First-principles data

With r2SCAN, we obtain for MoIrNi [P21/m, monoclinic] (biaxially strained by -1.5% in the (001) plane) a volume per atom of 13.2 Å³/atom.

With v2-sregTM, we obtain for CaMg2Hf9N3 [P-3m1, trigonal] an electronic DOS in a window of about ±0.4 eV centered on the Fermi energy of 0.609 states/eV per atom.

Calculations on Ti2PtPdGa2 [P-6m2, hexagonal] with rSCAN yield a theoretical bandgap of 0.00 eV.

With PBEsol, we obtain for GaAl4As4Sb [I-4m2, tetragonal] a bulk modulus K of 67 GPa.

With PBEsol, we obtain for Pd5Cu [P-62m, hexagonal] a bulk modulus K of 196 GPa.

Calculations on Ni2Nb2Si3Ge [P4mm, tetragonal] with HSE06 yield an electronic DOS in a window of about ±0.2 eV centered on the Fermi energy of 0.393 states/eV per atom.

With r2SCAN, we obtain for Cs2HAuI6 [I4/mmm] an E_f of -0.94 eV atom⁻¹.

Calculations on ScInCr2O8 [P-3m1, trigonal] with r2SCAN yield an elastic stiffness coefficient c33 of 36.36 GPa, an elastic stiffness coefficient c44 of 18.77 GPa, a VRH Poisson's ratio of 0.270, a polycrystalline longitudinal elastic wave velocity vl of 4.392 km/s, a shear sound speed (polycrystalline) of 2.467 km/s and a Debye temperature from elastic wave velocities of 324.7 K.